{"formula": "Ag2MgSiTe4", "sg": "No. 121", "case": "temperature: 300", "xc": "r2SCAN+rVV10", "lattice contribution to the c-axis thermal conductivity at 300 K from Boltzmann transport theory at the r2SCAN level [W/(m K)]": 0.72}
{"formula": "Cs4HfSe4", "sg": "No. 218", "case": "temperature: 300", "xc": "r2SCAN+rVV10", "lattice contribution to the c-axis thermal conductivity at 300 K from Boltzmann transport theory at the r2SCAN level [W/(m K)]": 0.32}